[r2SCAN meta-GGA] Li2SnF6 (lithium hexafluorostannate) in P4_2/mnm, at 300 K: phonon thermal conductivity along the a axis = 2.9 W m⁻¹ K⁻¹, lattice thermal conductivity κ_l in the b direction = 2.9 W m⁻¹ K⁻¹, LTC along the c-axis = 2.1 W m⁻¹ K⁻¹